Calculated properties

α-Al2O3 in R-3c, Fe_i, spin magnetic moments of 1 and 2 μB in charge states -1 and -2, respectively by DFT-HSE06 (remark: one charge is never the lowest (negative U); the spin is unsure; a lower electronic state was found; one vibration describes it poorly; from an extrapolated curve; such values missed their lab check) → Huang–Rhys factor S for relaxation in charge state -2 from the geometry of charge state -1 56